First-principles data

At the GGA-PBE level, Ti2InS3 in P-3m1 shows a calculated bandgap energy of 0.0 eV.

At the HSE06@PBE level, PbMg2SeTe2 in Cm shows a calculated bandgap energy of 1.7 eV.

At the r²SCAN level, ZrSnS4 in Cmmm shows a calculated bandgap energy of 0.0 eV.

According to GGA-PBEsol, MgRuO3 in C2/c has a calculated bandgap energy of 0.0 eV.

At the r2SCAN+D3(BJ) level, NbW3S4Se4 in Pm (+0.75% uniaxial strain along [010]) shows a calculated bandgap energy of 0.0 eV.

At the r²SCAN level, PtAg3 in Pnnm shows a calculated bandgap energy of 0.0 eV.

According to GFN1-xTB (tight binding), 2H-WS2 in P63/mmc (at 1 GPa) has a calculated bandgap energy of 1.8 eV. As measured, WS2 (P63/mmc) at ambient pressure has a band gap of 1.35 eV (indirect, bulk).

According to GGA-PBE, Sr2HfSnO6 in P4/mmm has a calculated bandgap energy of 2.5 eV.

According to GGA-PBE, IrCu3 in I4/mmm has a calculated bandgap energy of 0.0 eV.

According to WC, EuYN2 in P-6m2 (5 GPa) has a calculated bandgap energy of 0.0 eV.

According to HSE06@PBE, BeO (beryllium monoxide) in P42/mnm has a calculated bandgap energy of 9.1 eV. As measured, BeO (P63mc) has a band gap of 10.6 eV.

According to GW (G0W0 from PBE), CdZnGe2O6 in R3 has a calculated bandgap energy of 3.6 eV.